| compound | theory | remark | harmonic heat capacity (500 K) [J/(g K)] | harmonic heat capacity (600 K) [J/(g K)] |
|---|---|---|---|---|
| Si0.18C0.82 glass (ρ = 2.303 g/cm³) | r2SCAN+rVV10 | a learned potential made the glass | 1.15 | 1.26 |